Ru3As2 (P-3m1), on the lattice of Ru3P2 by MACE-MPA-0 (machine-learned potential) (remark: without LO-TO splitting) → top optical phonon 345 cm-1
Au2CdSiTe4 (I-42m) by r²SCAN → volume 30.9 Å³/atom